Simulation summary

reaction Ru(CH2CHCHCH2)(PhEt)* → Ru(CH2CHCHCH2)* + PhEt* on Ru(0001) precovered with 0.6 PhEt per nm², 1.59 nm² cell, PhEt: ethylbenzene / r2SCAN+rVV10//rev-vdW-DF2 (remark: the same calculation in rev-vdW-DF2 missed its lab check on clean surfaces' barriers; the top lies below the separated reactants or products) / apparent activation energy relative to the gas-phase reactant: -3.60 eV
amorphous In-Zn oxide (In:Zn = 2:1), Zn atom (bonded to 3 O; to 4 O without the defect; 2.95 Å from the defect) at interstitial H (charge -1; as a hydroxyl; nearest metals Zn at 2.5 Å, Zn at 2.6 Å, In at 2.7 Å, In at 2.8 Å and In at 2.9 Å) / r2SCAN (remark: such values missed their lab check; a learned potential made the glass; metals trap two of the electrons, and in HSE06 such forms are almost never as stable as charge +1; includes a lasting rearrangement of the glass) / ⁶⁷Zn quadrupolar coupling constant C_Q: 48.3 MHz / EFG asymmetry parameter η: 0.48
h-BN, O(N)-Si(B) pair, at the experimental lattice parameters, charge state -2 / r2SCAN (remark: such values missed their lab check) / initial-state ΔBE(N 1s) vs. defect-free crystal (single atom at r = 1.8 Å from defect center): -1.73 eV / initial-state ΔBE(N 1s) vs. defect-free crystal (single atom at r = 2.2 Å from defect center): -1.83 eV / initial-state ΔBE(N 1s) vs. defect-free crystal (single atom at r = 2.5 Å from defect center): -1.49 eV / initial-state ΔBE(N 1s) vs. defect-free crystal (single atom at r = 3.0 Å from defect center): -1.36 eV / initial-state ΔBE(N 1s) vs. defect-free crystal (single atom at r = 3.2 Å from defect center): -2.04 eV / initial-state ΔBE(N 1s) vs. defect-free crystal (single atom at r = 3.6 Å from defect center): -2.09 eV
alpha-quartz GeO₂ (P3₁21), F(O)-Hᵢ pair, q = +1, S = 1/2, approximately C1 symmetry / HSE06 (remark: this charge is never the stable one) / total spin-up minus spin-down population of the F atoms: 0.00 electrons / total spin-up minus spin-down population of the Ge atoms: 0.50 electrons / total spin-up minus spin-down population of the H atoms: 0.01 electrons / total spin-up minus spin-down population of the O atoms: 0.49 electrons
amorphous mixed oxide of indium, gallium and zinc in the atomic proportions 2:3:1, O atom (of a hydroxyl; neighbours Ga at 2.00 Å (which has 4 O), In at 2.28 Å (5 O), Zn at 2.37 Å (5 O); H at 0.974 Å; 0.97 Å from the defect) at interstitial H (charge +1; as a hydroxyl; nearest metals Ga at 2.4 Å, Zn at 2.8 Å, In at 2.8 Å, In at 3.4 Å and In at 3.5 Å) / LAK with a full core hole on r2SCAN geometries (remark: such values missed their lab check; a learned potential made the glass) / ΔE_onset (O K-edge XAS, relative to the same atom without the defect): 2.24 eV / O K-edge XAS spectral centroid relative to that of the same atom in the absence of the defect: 0.66 eV
4H-CSi, B(C)-Cl(C) pair, 4H polytype, charge +1, spin 1/2, on the hexagonal site of C and the quasi-cubic site of C, about Cs symmetry, nucleus: C with 4 Si at 1.83 to 1.91 Å, 1.83 Å from the atom with the most spin, mean of 2 alike / HSE06 / principal ¹³C hyperfine coupling constant of smallest magnitude: 28.4 MHz / ¹³C hyperfine tensor eigenvalue with the second-largest absolute value: 28.8 MHz / largest-magnitude principal component of the carbon-13 HFC tensor: 35.1 MHz / core contribution to A_iso(¹³C): -0.40 MHz
amorphous mixed oxide of indium, gallium and zinc in the atomic proportions 1:3:2, In atom (neighbours O at 2.03, 2.07, 2.19, 2.22 and 2.27 Å; nearest metal Ga at 3.05 Å; 2.29 Å from the defect) at an O vacancy (charge +2; the missing O was bonded to 2 In, 1 Ga and 1 Zn; nearest metals Zn at 2.2 Å, In at 2.3 Å, In at 2.3 Å, Ga at 2.9 Å and Ga at 3.2 Å) / r2SCAN ΔSCF (remark: not checked against measurements; a learned potential made the glass; without the cell's charged background, about 0.2 eV higher per unit of positive charge) / In 3d BE shift vs. mean In BE of the defect-free film: 0.35 eV
V_O + N near the interface of a-Al₂O₃ on a-InGa₃Zn₂O₈, in the amorphous InGa₃Zn₂O₈, 1.1 Å away from interface 1 / r2SCAN (remark: one site in one model; the glass itself may hold the carrier; includes a wider rearrangement of the stack; an unsure charge correction; its depth differs with its charge; the same calculation in HSE06 missed its lab check) / (+4/+3) charge transition level above the a-InGa₃Zn₂O₈ VBM: 0.80 eV
HfO2 (Pca21), Zr on Hf's site next to interstitial O, charge +1, spin 1/2, about C1 symmetry, nucleus: O with 1 O at 1.31 Å, 1 Zr at 2.16 Å and 2 Hf at 2.19 to 2.84 Å, part of the defect, 1.31 Å from the atom with the most spin / r2SCAN on HSE06 geometries (remark: this charge is never the stable one; the electron may be partly the host's own) / ¹⁷O quadrupole coupling constant: -14.6 MHz / net spin within the atom's Voronoi cell: 0.317 electrons
CTi (Fm3̄m), rhenium impurity atoms dissolved, Δμi ≤ 0 and vacancy E_f ≥ 0 as the only bounds on the rich limits, no limits from other compounds / optB86b-vdW on r2SCAN geometries (remark: not checked against measurements) / equilibrium activation energy for diffusion by the interstitial mechanism, relative to its most stable site (Ti-rich limit): 9.35 eV / equilibrium activation energy for diffusion by the interstitial mechanism, relative to its most stable site (C-rich limit): 10.21 eV
amorphous ternary oxide containing gallium and zinc in a mole ratio of 1 to 1, Zn atom (bonded to 4 O; 3.79 Å from the defect) at interstitial H (charge +1; as a hydroxyl; nearest metals Ga at 2.4 Å, Zn at 2.4 Å, Ga at 2.7 Å, Ga at 2.7 Å and Zn at 2.9 Å) / r2SCAN (remark: not checked against measurements; a learned potential made the glass; includes a lasting rearrangement of the glass; without the cell's charged background, about 0.2 eV higher per unit of positive charge; with the core hole its sign may differ) / initial-state zinc 1s core-electron binding energy minus its mean value in the film without defects: 0.42 eV / ΔEB(Zn 1s, initial state) with respect to the same site in the defect-free cell: 0.01 eV
gaseous Ru(CO)4(SMe2), name: tetracarbonyl(dimethyl sulfide)ruthenium / G0W0@ωB97X-D3(BJ)//ωB97X-D3(BJ) (remark: not checked against measurements) / ionisation energy of occupied level 19, counted from the highest, degenerate levels grouped: 34.2 eV
inward hopping of N atoms at the TiSi(210) surface with Si/Ti termination, axes b < c < a, the most weakly bound atom of an adsorbed layer of 5.1 N atoms/nm² (5 per cell), with the others left on the surface, from its most stable site on the surface to that up to 2.15 Å deep / RPBE on rescaled rev-vdW-DF2 geometries (remark: not checked against measurements) / overall activation energy (no ZPE): 1.14 eV
GaF₃(011̄2) at its fivefold site, reaction Ga(N2H4)2* + 3 F* → Ga vacancy + GaF3(N2H4)2(g) at a top Ga atom (originally bonded to 5 F), cell area 2.01 nm² / r2SCAN+rVV10 (remark: not checked against measurements; a state may be metastable) / energy cost of releasing the etch product from the surface into the gas phase: 6.15 eV
ordered Mg₀.₅Zn₀.₅Se (P4̄m2), Mo(Zn) center, atomically ordered alloy / HSE06 / closest molybdenum–selenium distance, charge state +2: 2.43 Å / Mo dopant offset from the lattice site at q = +2: 0.01 Å / closest molybdenum–selenium distance, charge state +1: 2.50 Å / Mo dopant offset from the lattice site at q = +1: 0.14 Å / closest molybdenum–selenium distance, charge state 0: 2.58 Å / Mo dopant offset from the lattice site at q = 0: 0.04 Å
amorphous ternary oxide containing indium and zinc in a mole ratio of 1 to 3, O atom (bonded to 1 In and 3 Zn; 2.80 Å from the defect) at interstitial H (charge +1; as a hydroxyl; nearest metals Zn at 2.3 Å, Zn at 2.4 Å, In at 2.7 Å, Zn at 2.9 Å and Zn at 3.2 Å) / r2SCAN (remark: such values missed their lab check; a learned potential made the glass; includes a lasting rearrangement of the glass) / C_Q(¹⁷O): 2.41 MHz / EFG asymmetry parameter η: 0.88
cleavage of the In–Sb bond by aqueous OH⁻ in the InCl₂(H₂O)-SbH₂ cluster model of InSb, microsolvated by 3 additional H2O, c(etchant) = 1 mol/L, bond hydrolysis / ωB97M-V/SMD//B3LYP-D4 (remark: this method missed its lab check; includes the metal's uptake of water; the metal may hold too few waters) / electronic energy of the intermediate relative to the separated reactants (with the bond broken and no new group other than water on the metal): -12.9 kJ/mol
amorphous mixed oxide of indium, gallium and zinc in the atomic proportions 3:1:1, Zn atom (bonded to 4 O; 3.81 Å from the defect) at interstitial H (charge -1; as H on metal; nearest metals In at 1.9 Å, In at 1.9 Å, Ga at 3.2 Å, Ga at 3.3 Å and Ga at 3.3 Å) / r2SCAN (remark: not checked against measurements; a learned potential made the glass; usually not the lowest form at this charge; without the cell's charged background, about 0.2 eV higher per unit of positive charge; with the core hole its sign may differ) / initial-state zinc 1s core-electron binding energy minus its mean value in the film without defects: 0.43 eV / ΔEB(Zn 1s, initial state) with respect to the same site in the defect-free cell: 0.01 eV
β-Si3N4(0001) with 6.0 NH2 and 6.0 NH per nm², gain peak (mostly the antisymmetric N-H stretch of hydrogen-bonded NH2 bonded to Si) in the infrared difference spectrum (after less before, reacting groups only, field normal to the surface, 20 cm-1 line width) of the step N-H* + RuCp2 → N-Ru(C5H5)* + CpH, 1.5 nm² cell / r2SCAN+rVV10 (remark: such values missed their lab check in r2SCAN+rVV10; the product may have lower forms) / harm. freq.: 3570 cm-1
bare diamond(100), with symmetric dimers (2×1), Cl atom (bonded to C of the surface) of reacted SiCl4 (split into Cl3Si (on C) and Cl (on C)), adsorbate coverage of 0.99 per nm² / r2SCAN ΔSCF on r2SCAN+rVV10 geometries (remark: its lab check passed, but had no case like this; other products may be lower) / Cl 2p3/2 BE (vs. E_vac of the adsorbate-free surface, one-point calibration to experiment): 205.04 eV
CN₄Si₂ (Aea2), Taᵢ center, Ta chemical potential of -3.38 eV relative to its elemental reference / r2SCAN with HSE06 band edges + a polaron self-interaction correction (remark: a lower state may be missing; the host itself is unstable; the chemical potentials are unsure; not checked against measurements) / defect formation energy at the valence band maximum (q = 0): 5.52 eV / ΔHf (EF = E_VBM + Eg/2): 5.52 eV
α-Al2O3 (R-3c), Nb on Al's site, charge +1, spin 1/2, about C1 symmetry, nucleus: Nb with 6 O at 1.90 to 2.09 Å, part of the defect and with the most spin / HSE06 (remark: transition-metal guests' couplings missed their lab check; much of the isotropic part may be the PAW potential's error; the PAW potential put a test molecule's isotropic part far off; the orbital term is left out, and may be large) / principal component of A(⁹³Nb) with the smallest absolute value: -128 MHz / ⁹³Nb principal hyperfine coupling constant of intermediate magnitude: -168 MHz / largest-magnitude principal value of the ⁹³Nb hyperfine tensor: -486 MHz / core spin-polarization correction to the Fermi-contact hyperfine parameter a_iso of ⁹³Nb: -50.1 MHz
ZnO (P63mc) at a doping level of 1.2×10²¹ cm⁻³ (2.78% substitution of Zn by Mo), without spin-orbit coupling, r2SCAN cell size and shape kept as before doping, periodically spaced neutral dopants, local point group 3m / HSE06 on r2SCAN geometries (remark: not checked against measurements; unreliable, as the coarse k-mesh may polarize the carriers falsely) / VBM spin splitting (minority − majority): 0.043 eV / Ec(minority spin) − Ec(majority spin): 0.315 eV
molybdenite (MoS₂) (P6₃/mmc), Cl(S) center, total magnetic moment 0 μB for q = +1 and 1 μB for q = 0 / HSE06 (remark: such values missed their lab check) / emission bandwidth at 0 K for hole capture by a center of charge 0: 0.22 eV